Computed values

With r2SCAN+rVV10, we obtain for CsTl2CuCl5 (cesium thallium copper chloride) [I4/mcm, No. 140] a nearest neighbours (Cu–Cl) of 2.25 Å, a nearest neighbours (Tl–Cl) of 3.12 Å and a nearest neighbours (Cs–Cl) of 3.56 Å.

Calculations on C16H6CuN8 [P-1] with r2SCAN+rVV10 yield a nearest neighbours (C–H) of 1.09 Å, a nearest neighbours (C–N) of 1.15 Å, a nearest neighbours (C–C) of 1.38 Å and a nearest neighbours (Cu–N) of 1.92 Å.

Calculations on KPaCl6 (potassium protactinium chloride) [C2/m, No. 12] with r2SCAN+rVV10 yield a nearest neighbours (Pa–Cl) of 2.54 Å and a nearest neighbours (K–Cl) of 3.13 Å.

Calculations on NbNi6Zn [P4/mmm] with DFT (r2SCAN) yield a nearest neighbours (Ni–Ni) of 2.50 Å, a nearest neighbours (Ni–Zn) of 2.50 Å and a nearest neighbours (Nb–Ni) of 2.55 Å.